With r2SCAN, we obtain for FePtAl [Cmcm, No. 63] an absorption of a small sphere in water (400 to 700 nm) of 19 μm²/μm³ and an absorption of a small sphere in water (700 to 1350 nm) of 4.8 μm²/μm³.
Calculations on Ag2PbInCl8 [P2/m, No. 10] with HSE06 yield a calculated gap of one spin of 3.36 eV.
Calculations on LiMn2Cr3O8 [R3m, No. 160] with r2SCAN+U yield an electron density of states mass of 1.6 m_e, an effective density of conduction states at 300 K of 5.3e+19 per cm³, a distance to the next conduction band of its spin of 0.52 eV, a distance to the conduction bottom of the other spin of 0.93 eV, a hole mass of 3.1 m_e and a hole density of states mass of 4.1 m_e.
With r2SCAN, we obtain for Rb2CoPu3O12 [R-3m] a volume of 16.2 Å³/atom.
Calculations on YCoGeH [P4/nmm] with r2SCAN yield a net magnetic moment of 0.00 μB/atom.
With r2SCAN+U, we obtain for CsCoScF6 [C2/m, No. 12] a hole mass (along b) of 3.5 m_e.
Calculations on K2PuBr6 [C2/m, No. 12] with r2SCAN+rVV10 yield a formation energy of -1.80 eV/atom.
With r2SCAN+U+rVV10, we obtain for MoOI2 [C2/m] a states at the Fermi level per eV per atom of its element (Mo 4d) of 0.23, a states at the Fermi level per eV per atom of its element (O 2p) of 0.19 and a states at the Fermi level per eV per atom of its element (I 5p) of 0.029.
With r2SCAN, we obtain for TiCo4Ga [F-43m] a site moments (Ti) of -0.68 μB and a site moments (Co) of 1.79 μB.
With r2SCAN+rVV10, we obtain for Y2Ag2Te3Se [Cm, No. 8] a shear modulus of 24.2 GPa, a Young's modulus of 62.5 GPa, a Poisson ratio of 0.29, a density of 6.35 g/cm³, a hydrostatic bulk modulus of 50.5 GPa and a universal anisotropy index of 0.64.
With r2SCAN+rVV10, we obtain for CsCuIF [P3m1, No. 156] an electron density of states mass of 0.31 m_e, an effective density of conduction states at 300 K of 4.2e+18 per cm³, a distance to the next conduction band of 1.65 eV, a hole mass of 1.2 m_e, a hole density of states mass of 3.6 m_e and an effective density of valence states at 300 K of 1.7e+20 per cm³.
Calculations on ScNiSn [Pnma, No. 62] with r2SCAN yield a wavelength (dip in reflectance) of 400 nm and a reflectance (dip in reflectance) of 40 %.